When Cd2Sn3O8 (space group C2/m) (at 4.5 GPa) is calculated with r²SCAN0, the computed band gap is 4.4 eV.